DFT results

| compound | symmetry | system | theory | remark | result |
|---|---|---|---|---|---|
| reaction Hf(N(CH3)2)(NH2)* → Hf(N(CH3)2)* + NH2* on Hf/N-terminated HfN(100) | - | - | harmonic transition-state theory on rev-vdW-DF2 | this method missed its lab check on barriers; the program warned about an electronic state | log10 k<sub>fwd</sub> (s⁻¹) at 200 °C -2.1; log10 k<sub>fwd</sub> (s⁻¹) at 300 °C 0.6; log10 k<sub>fwd</sub> (s⁻¹) at 400 °C 2.4; log10 of the reverse reaction rate per site in s⁻¹ at unit coverages and 300 °C 13.0 |
| H/Si(100)-(2×1) at 1 ML coverage (one H on each dimerized Si) | - | band of the antisymmetric C-H stretch of CH3 bonded to C (6 modes per cell) at the reacting site after the step Si-H* + Hf(NEtMe)4 → Si-Hf(NEtMe)3* + HNEtMe, computational cell 1.2 nm² in area | r²SCAN+rVV10 | the product may have lower forms | ω<sub>harm</sub> (lowest mode of the band) 3081 1/cm; harmonic wave number of the uppermost mode in the band 3094 1/cm |
| InGaZnO4 | P2/m | vacancy of O, with its cations ordered, on the O site with 3 In + 1 Zn neighbours at a mean 2.12 Å, net spin 0 μB at charge +2 and 1 μB at charge +1, in a metastable form at charge +2 | HISS | one charge is never the lowest (negative U); such values missed their lab check | Franck-Condon photoionization energy for electron release from charge +1 1.85 eV; photon energy of vertical emission on hole capture at charge +1, if radiative 2.19 eV |
| amorphous Al<sub>2</sub>O<sub>3</sub> with 7.2 OH/nm² | - | reaction O-H* + Mo(NtBu)2(NMe2)2 → O-Mo(NtBu)2(NMe2)* + HNMe2 (Mo(NtBu)2(NMe2)2 = bis(tert-butylimido)bis(dimethylamido)molybdenum) at a full inhibitor layer of acetylacetone (enol) (bound by Hacac + OH* → C5H7O2* + H2O; 3.6 per nm²), less one molecule per cell,, 1.11 nm² of surface per supercell | ωB97M-V//r²SCAN+rVV10 | not checked against measurements; one patch of a glass that a learned potential made; the slab has a lower form | ΔE<sub>rxn</sub> (separated reactants → adsorbed products) 0.19 eV; ΔE, separated reactants → separated products 0.28 eV |
| SiGe (F-43m) with Bi on 3.12% of the Si sites (7.3×10²⁰ cm⁻³) | - | ordered alloy, periodic array of neutral dopants, at the undoped r2SCAN lattice, no spin-orbit coupling | TASK on r²SCAN geometries | not checked against measurements; the band is ill-defined at some k-points; the Fermi level is uncertain | Fermi level position with respect to the conduction band edge (E<sub>F</sub> − E<sub>c</sub>) 0.222 eV |
| LiCaSi<sub>2</sub> | Pnma, no. 62 | crystal structure from r2SCAN, cell edges b, a, c in order of increasing length | PBEsol + Boltzmann transport with a constant mean free path | the same calculation in r2SCAN missed its lab check; so anisotropic that a polycrystal's value can lie far from the mean | single-band carrier concentration at 295 K from the absolute value of the mean R<sub>H</sub> 1.05 ×10²² cm⁻³; Hall mobility per nm of mean free path at 295 K 2.25 cm2/V·s |
| the gas-phase dissociative ionization e⁻ + Co(CO)2(NO)(NCMe) → Co(CO)(NO)(NCMe) + CO⁺ + 2 e⁻ | - | NCMe: acetonitrile | B2GP-PLYP-D3(BJ)//ωB97X-D3(BJ) | not checked against measurements | 0 K thermochemical limit for the reaction 15.34 eV |
| model native oxide of Cu: Cu<sub>2</sub>O(100), bridging OH coverage 5.6 per nm² | - | reaction HfCl4 → HfCl3* + Cl* at a full inhibitor layer of ethanol (bound by EtOH + OH* → C2H5O* + H2O; 5.6 per nm²), less one molecule per cell,, 1.43 nm² of surface per supercell | optB88-vdW//r²SCAN+rVV10 | not checked against measurements; a higher saddle may lie on the way | apparent activation energy relative to the separated reactants -0.71 eV; activation barrier relative to the adsorbed state 0.19 eV; change in transition-state energy due to the inhibitor (inhibited − uninhibited, most favorable site on each) 0.28 eV |
| hydroxylated (101) face of α-cristobalite SiO<sub>2</sub> with 4.9 OH nm⁻² present as single silanols | - | band of the umbrella of CH3 bonded to N (4 modes per cell) at the reacting site after the step O-H* + SiMe2(NMe2)2 → O-SiMe(NMe2)2* + CH4, computational cell 1.6 nm² in area | DFT (PBEsol) | not checked against measurements; the product may have lower forms | infrared intensity per cell for polarization perpendicular to the surface 3.8 km/mol |
| reaction Ru(EtCp)(dmpd)* → Ru(CH3C(CH)CHC(CH2)CH3)(EtCp)* + H* on Ru(0001) precovered with 5.0 O per nm² | - | 1.59 nm² cell, dmpd: 2,4-dimethylpentadienyl | r²SCAN+rVV10//rev-vdW-DF2 | the same calculation in rev-vdW-DF2 missed its lab check on clean surfaces' barriers; any barrier to entering the layer is left out | transition-state energy referenced to the vapour-phase reactant -1.40 eV |
| p(2×2) asymmetric-dimer phase of clean Si<sub>0.5</sub>Ge<sub>0.5</sub>(100) | - | N atom (in C4H12NSi; bonded to 2 C and Si, and to Si of the surface) of reacted SiMe2(NMe2)2 (split into C4H12NSi (on Ge and Si) and C2H6N (on Si)), coverage 0.82 × 10¹⁴ cm⁻² | HSE06 ΔSCF on r²SCAN+rVV10 geometries | its lab check passed, but had no case like this; one random arrangement of the alloy; other products may be lower | binding energy E<sub>b</sub> of the nitrogen 1s level with respect to the vacuum level of the surface without adsorbates (calibrated to one measured line) 405.19 eV |
| amorphous In-Ga-O with In:Ga = 1:1 | - | In atom (bonded to 6 O; 2.92 Å from the defect) at an O vacancy holding two H (charge +2; as one H on metal and a hydroxyl; the missing O was bonded to 2 In and 1 Ga; nearest metals Ga at 1.9 Å, In at 2.3 Å, In at 2.3 Å, Ga at 3.6 Å and In at 3.7 Å) | LAK on r²SCAN geometries | such values missed their lab check, which had only other elements; a learned potential made the glass | quadrupole coupling constant C_Q of ¹¹⁵In -195 MHz |
| gas-phase reaction GaCl2(StBu) → GaCl2(SH) + Me2C=CH2 | - | - | PBE0-D3(BJ) | - | absolute wavenumber of the transition state's imaginary normal mode 728 1/cm; d(C-H) of the breaking bond in the transition state 1.167 Å; d(S-C) of the breaking bond in the transition state 3.049 Å; d<sub>TS</sub>(S-H), forming bond 2.152 Å |
| isolated neutral B–Cs atom pair | - | lowest state found, impact parameter b = 0, vs. E<sub>cm</sub> | scalar-relativistic PBE0 | not checked against measurements | distance of closest approach r<sub>0</sub> at E = 3000 eV 0.260 Å |
| substitutional Cu at the Si site 4.4 Å below the Co/Si-terminated CoSi(100) surface | - | - | rev-vdW-DF2 | - | z(Cu) − z(top atoms of clean surface) -4.39 Å; distance of Cu from the ideal lattice position 0.03 Å; Cu–Co nearest-neighbour distance 2.43 Å; Cu–Si nearest-neighbour distance 2.63 Å; atoms-in-molecules (AIM) charge of copper -0.01 e; maximum relaxation distance of any host atom 0.14 Å |
| GaN(0001), with three F for every four top Ga atoms | - | etch step *GaF2 + *N + HF(g) + HF(g) → *GaF2-F + *N-H + HF(g) (HF splitting its H-F bond over GaF2 and N, with a second HF as the proton's relay), periodic surface cell, 1.05 nm² in area | RPBE//r²SCAN+rVV10 | not checked against measurements; a barrierless path may exist; a higher saddle may lie on the way; the polar slab has an unscreened field; the saddle covers only a later part of the step | E<sub>a</sub> from the adsorbed state 1.87 eV; E<sub>TS</sub> relative to the separated reactants 0.78 eV |
| reaction Ni(CH2CHCH2)(Cp)* → Ni(CH2CHCH2)* + (Cp)* on Ni-terminated δ-Ni2Si(100) (axes b < a < c) | - | - | RPBE//rev-vdW-DF2 | this method puts whole depositions too far uphill | ΔE<sub>rxn</sub> (species adsorbed separately) -0.21 eV |
| pseudomorphic W on bare cubic TaN(100) | - | - | RPBE | the same calculation in r2SCAN+rVV10 missed its lab check on wetting; depends on the slab's thickness, as the crystal is unstable; a soft, vacancy-free slab, unlike the real crystal; the slab's layers can slide, which moves energies by 0.2 eV | ΔE per atom for adding monolayer 1 from unstrained bulk metal (< 0 for wetting) 1.80 eV; excess surface energy of the monolayer-covered substrate over the bare substrate, bulk-metal reference 3.00 J/m²; average energy per atom to desorb the whole first monolayer as free atoms 5.86 eV |
| Hf<sub>2</sub>InC MAX phase | - | crystal structure from r2SCAN | DFT (PBEsol) | - | a-axis ρ₀λ figure of merit in the constant-mean-free-path approximation 15.4 ×10⁻¹⁶ Ω m²; ρλ along the c axis at constant λ 64.5 ×10⁻¹⁶ Ω m²; ρ×λ figure of merit (constant mean free path, from the isotropic average of the conductivity tensor) 20.7 ×10⁻¹⁶ Ω m² |
| an isolated pair of neutral Ar and K atoms | - | lowest electronic state found | scalar-relativistic r²SCAN | - | energy of the highest occupied orbital at an internuclear distance of 0.15 Å -6.39 eV; energy of the highest occupied orbital at an internuclear distance of 0.2 Å -5.37 eV; energy of the highest occupied orbital at an internuclear distance of 0.25 Å -3.65 eV; energy of the highest occupied orbital at an internuclear distance of 0.3 Å -3.00 eV; energy of the highest occupied orbital at an internuclear distance of 0.35 Å -2.71 eV; energy of the highest occupied orbital at an internuclear distance of 0.4 Å -1.15 eV |
| the reaction MoBr4* → MoBr3* + Br* on Mo/N-terminated β-Mo2N(001) | - | - | r²SCAN+rVV10//rev-vdW-DF2 | the same calculation in rev-vdW-DF2 missed its lab check; it probably has a faster way to split; a reactant or product has no intact minimum | transition-state energy referenced to the vapour-phase reactant -5.90 eV |
| stack of SiO2 on Si(001) under 1.5% biaxial tension | - | interface #1 | HSE06 hybrid DFT | one small model of the interface; this method missed its lab check | valence band discontinuity, E<sub>v</sub>(Si) − E<sub>v</sub>(amorphous SiO<sub>2</sub>) 3.52 eV; height of the amorphous SiO<sub>2</sub> conduction band edge above that of Si 3.08 eV |
| RP-phase Sr<sub>3</sub>Ti<sub>2</sub>O<sub>7</sub> | - | (001) film at +3% biaxial strain, space group Cmc21, the ideal Ruddlesden-Popper cell's axes a ≤ b, single domain at 0 K and fixed strain | r²SCAN+rVV10 with PBEsol's Born charges and ε∞ | this method missed its lab check; the cell is polar, so this may be a frozen ferroelectric's response | large-signal out-of-plane permittivity over ±1 MV/cm 21.5; out-of-plane induced polarization at 1 MV/cm 1.82 μC/cm2; volumetric energy storage density (ESD) at 1 MV/cm applied across the film thickness 0.91 J/cm³ |
| a 2-atom Bi cluster on Cu(100) | - | lowest form found, unreacted with the surface | RPBE | the same calculation in r2SCAN+rVV10 missed its lab check | cluster binding energy per atom vs. separated adatoms on the surface (positive = bound) 0.10 eV; E<sub>detach</sub> (one atom to an isolated adatom) 0.21 eV; E<sub>b</sub>/n relative to isolated gas-phase atoms (positive = bound) 2.78 eV |
| TiN | Fm-3m, no. 225 | shear plane (110), shear direction [1-10], constant isotropic confining pressure 4 GPa, all other stresses relaxed, stress and strain zeroed after pressurization | r2SCAN meta-GGA | past the first instability in r2SCAN | true stress in shear at 14% strain 29.9 GPa; true stress in shear at 17.5% strain 32.6 GPa; true stress in shear at 21% strain 33.4 GPa; true stress in shear at 24.5% strain 32.8 GPa; true stress in shear at 28% strain 31.4 GPa |
| YAl<sub>3</sub>N<sub>4</sub> | Cm, no. 8 | B interstitial defect (B<sub>i</sub>), ordered alloy | DD-RSH-CAM | a charge may not be stable; a lower state may be missing; this method missed its lab check | q<sub>min</sub> (lowest stable charge state) -2 e |
| amorphous InGaZnO_x (In/Ga/Zn molar ratio 3/1/2) | - | O atom (neighbours Zn at 1.99 Å (which has 4 O), In at 2.12 Å (4 O), In at 2.13 Å (6 O), In at 2.45 Å (6 O); 3.62 Å from the defect) at an O vacancy holding one H (charge 0; as H on metal; the missing O was bonded to 3 In and 1 Ga; nearest metals In at 2.0 Å, Ga at 2.1 Å, In at 2.2 Å, In at 2.3 Å and Zn at 3.2 Å) | HSE06 on r²SCAN geometries | not checked against measurements; a learned potential made the glass; it may ionize in a larger cell; this form is never the stable one in HSE06 | A<sub>iso</sub>(¹⁷O) -62.0 MHz; smallest-magnitude ¹⁷O A-tensor principal component -45.3 MHz; intermediate-magnitude ¹⁷O A-tensor principal component -45.6 MHz; oxygen-17 principal hyperfine parameter A of largest magnitude -95.1 MHz |
| isolated neutral Ca–Pd atom pair | - | vs. E<sub>cm</sub>, classical scattering on the repulsive part of V(r), lowest state found | scalar-relativistic PBE0 | not checked against measurements | transport cross section at 100 eV 3.85 Å²; transport cross section at 300 eV 2.42 Å²; transport cross section at 1000 eV 1.34 Å²; transport cross section at 3000 eV 0.673 Å² |
| antipolar o-HfO<sub>2</sub> (Pbca) with Si substituted at 6.25% of the cation sites | - | Hf<sub>30</sub>Si<sub>2</sub>O<sub>64</sub> SQS supercell, one configuration, matched to the polar phase's (111) plane at -1% biaxial strain, own lowest-energy orientation | r2SCAN meta-GGA | not checked against measurements | total energy difference with respect to the Pca2_1 ferroelectric film 18.0 meV per formula unit |
| gas-phase reaction ZnMe(NCO) → ZnMe + NCO | - | - | a collision-limit estimate on CCSD(T)//PBE0-D3(BJ) | not checked against measurements | common logarithm of an upper bound on the high-pressure-limit rate constant in s⁻¹ at 200 °C -33.1; common logarithm of an upper bound on the high-pressure-limit rate constant in s⁻¹ at 300 °C -24.2; common logarithm of an upper bound on the high-pressure-limit rate constant in s⁻¹ at 400 °C -18.0 |
| dissociative attachment process e + AuF<sub>2</sub> → F⁻ + AuF in the gas phase | - | - | ωB97M-V//ωB97X-D3(BJ) | not checked against measurements; includes a large, rough spin-orbit shift | 0 K thermochemical limit for the reaction -0.36 eV |
| an isolated pair of neutral Ga and Lu atoms | - | lowest electronic state found, classical scattering by the repulsive part of the potential, Ga striking Lu at rest, by laboratory energy | scalar-relativistic r²SCAN | not checked against measurements | nuclear stopping cross section per target atom at a projectile energy of 140 eV 254 eV Å²; nuclear stopping cross section per target atom at a projectile energy of 420 eV 483 eV Å²; nuclear stopping cross section per target atom at a projectile energy of 1398 eV 918 eV Å²; nuclear stopping cross section per target atom at a projectile energy of 4195 eV 1550 eV Å² |